Simulation summary

Ti4Ni2C in Fd-3m was studied in r2SCAN, where its ε″ (interband, 3 eV) equals 20 and its ε″ (interband, 5 eV) equals 8.5. Ti5IrZn4 in P4/mmm was studied in r2SCAN, where its ε″ (interband, 3 eV) equals 12 and its ε″ (interband, 5 eV) equals 6.3.